* a shorted capacitor of wurtzite Al0.67Sc0.33N (0001) between Pt(111) electrodes, 8 cation planes thick, ordered alloy with zigzag chains of the rarer cation, fcc Pt strained to fit the film, abrupt single-domain model, with Ta in place of the metal of the electrode's first plane at its top interface, polarized away from the top interface, at the interface that the polarization points toward: r²SCAN+rVV10 (remark: not checked against measurements; an electrode reconstructed) 2D density of Al(film)···Pt(electrode) close contacts 10.9 per nm², minimum distance between Al in the film and Pt in the electrode 2.50 Å, mean contact distance d(Al_film–Pt_electrode) 2.70 Å, 2D density of Sc(film)···Pt(electrode) close contacts 14.5 per nm², minimum distance between Sc in the film and Pt in the electrode 2.70 Å, mean contact distance d(Sc_film–Pt_electrode) 3.11 Å
* GaN, rhodium dopant on a gallium site (Rh_Ga), charge -1, spin 3/2, about C3v symmetry, nucleus: Ga with 4 N at 1.93 to 1.95 Å, 6.38 Å from the atom with the most spin, mean of 6 alike: PBEsol on HSE06 geometries (remark: the sign means little, as η is near 1) ⁶⁹Ga quadrupole coupling constant -3.65 MHz
* dissociation of adsorbed SiFI₃ into adsorbed SiI₃ and F on Si/Ti-terminated C54 TiSi₂(131) (a < b < c setting): harmonic transition-state theory on r²SCAN+rVV10//rev-vdW-DF2 (remark: the same calculation in rev-vdW-DF2 missed its lab check on barriers; the path may rise further; it probably has a faster way to split; only an estimate, as no saddle converged) log10 of the reverse rate constant in s⁻¹ at 300 °C, per site at unit coverages -3.2, base-10 logarithm of the reactive sticking coefficient at 300 °C 0.0
* polar Pca2₁ phase of HfO₂ with 12.5 cat.% Gd and compensating vacancies on 3.12% of O sites, (111)-oriented film at -2% biaxial strain, single Hf₂₈Gd₄O₆₂ special quasirandom structure: r²SCAN+rVV10 mean polar off-site displacement of the anion sublattice from fluorite 0.243 Å
* FeAl (Pm3̄m, no. 221), tensile axis ∥ [110], all other σ_ij = 0: r²SCAN (remark: a lower, probably false magnetic state was set aside) tensile modulus at low strain 313 GPa
* bare amorphous Al₂O₃, one impact of a neutral 50 eV Ar atom, normal incidence, impact line 0.83 Å from an O atom 1.5 Å below the top and 1.21 Å from an Al atom 1.9 Å below the top, slab at 0 K, at peak force on the projectile: r²SCAN molecular dynamics (remark: one trajectory, not a mean; a learned potential made the glass) force on the bombarding species 34.4 eV/Å, projectile–nearest O distance 1.55 Å, projectile depth d below the host's uppermost atom (d < 0 above it) 0.60 Å, kinetic energy of the projectile 27.26 eV
* baddeleyite-type HfO₂, carbon–sulfur defect pair (C_O–S_O), charge -1, spin 1/2, on the O site with 4 Hf at a mean 2.20 Å and the O site with 3 Hf at a mean 2.08 Å, about C1 symmetry, nucleus: Hf with 6 O at 2.09 to 2.21 Å and 1 S at 2.42 Å, 4.55 Å from the atom with the most spin: HSE06 (remark: this charge is never the stable one) Voronoi atomic spin population ρ 0.039 electrons, PAW-sphere s spin population of the atom 0.002 electrons, p-orbital spin population in the atom's PAW sphere 0.003 electrons, d-projected spin magnetization within the atom's PAW sphere 0.022 electrons
* hydroxylated rutile SnO₂(110) with 4.7 terminal OH and 4.7 bridging OH per nm², reaction O-H* + InMe3 → O-InMe2* + CH4 (first ligand exchange), cell cross-section 1.29 nm² parallel to the surface: transition-state theory on r²SCAN+rVV10 (remark: this method missed its lab check on barriers; other bonds change too; sensitive to the slab's thickness) log10 of the rate in s⁻¹ per unoccupied site for gas-phase reactant at 1 Torr crossing the barrier at 400 °C 4.2, base-10 logarithm of the rate constant (s⁻¹) at 100 °C, with the adsorbed state as the initial state 9.5, base-10 logarithm of the rate constant (s⁻¹) at 200 °C, with the adsorbed state as the initial state 9.8, base-10 logarithm of the rate constant (s⁻¹) at 300 °C, with the adsorbed state as the initial state 10.0, base-10 logarithm of the rate constant (s⁻¹) at 400 °C, with the adsorbed state as the initial state 10.2
* bare Si0.5Ge0.5(100), with buckled dimers (p(2×2)), N atom (bonded to 3 Si, and to Si of the surface) of intact adsorbed trisilylamine, coverage 0.82 per nm²: PBEsol ΔSCF on r²SCAN+rVV10 geometries (remark: not checked against measurements; one random arrangement of the alloy; at best metastable, as a reacted form is lower) N 1s CLS relative to N coordinated to 3 Si in an isolated SiH₃(NSi₂H₆) molecule 0.09 eV
* ordered In₀.₂₅Al₀.₇₅P (P4̄3m, no. 215), molybdenum interstitial (Moᵢ), ordered alloy: HSE06 (remark: a lower state may be missing; a further charge may be stable; this method missed its lab check) lower limit of the stable charge states 0.00 e
* gaseous LaEt2(OH), name: diethyl(hydroxo)lanthanum: ωB97M-V//ωB97X-D3(BJ) C 2p weight in the hole orbital created by vertical ionization 67 %, La 5d weight in the hole orbital created by vertical ionization 14 %, H 1s weight in the hole orbital created by vertical ionization 8 %, r.m.s. radius of the orbital that loses an electron on vertical ionisation 1.6 Å
* HfZrO4 (Pc), Sc on Hf's site next to Ta on Hf's site, polar orthorhombic phase, Hf and Zr in alternate (001) planes, charge -1, spin 1/2, about C1 symmetry, nucleus: Zr with 7 O at 2.04 to 2.26 Å, 3.44 Å from the atom with the most spin: DD-PBE0 on HSE06 geometries (remark: hardly checked against measurements for such a metal; the isotropic part is numerically unsure by about 3 MHz; the isotropic part lacks core polarization) a_iso(⁹¹Zr) -8.28 MHz
* densified a-SiO₂, reaction Si-O + NH3 → Si-NH2 + H-O of one molecule with one Si-O bond, mean value for 3 representative bonds: r²SCAN+rVV10 (remark: this method missed its lab check on reaction energies; the glass is a bond-switching model; at some sites the attacked bond doesn't fully break) ΔE_rxn (vs. free molecule + empty glass, negative = favourable) 1.33 eV
* MoCl₅* on Mo₃Si(110) (Si-terminated) with 17.7 Mo per nm² pre-adsorbed, 1.35 nm² of surface per periodic cell: rev-vdW-DF2 (remark: an adsorbed state may be short-lived; it may split as it lands) shortest Mo(adsorbate)–Mo(surface) bond length 2.93 Å, shortest adsorbate-to-substrate Cl–Mo bond distance 2.42 Å, r_max(Mo–Cl), adsorbate-internal bonds 2.60 Å
* splitting of surface-bound SiBrI₃ into surface-bound SiI₃ and one bromine adatom on the molybdenum/silicon-terminated (110) face of tetragonal MoSi₂: RPBE//rev-vdW-DF2 (remark: not checked against measurements) reaction energy at infinite separation of the adsorbed species -0.70 eV
* non-crystalline SiOₓ of composition x = 1.75 (Si₄₀O₇₀ cell), reaction Si-Si + HCl → Si-Cl + H-Si of one molecule with one Si-Si bond, at one 2.35 Å bond picked for a low transition state, with the attacked Si bonded to 3 O and 1 Si, and the leaving Si to 3 O and 1 Si at angles of 105°, 112° and 116° to the bond, in the product: r²SCAN+rVV10 (remark: the glass is a bond-switching model) atoms-in-molecules (AIM) charge on the Si undergoing attack 3.20 e, QTAIM charge of the leaving Si atom 3.12 e, q_Bader(Cl of the molecule) -0.76 e, Bader charge on the transferred H atom -0.66 e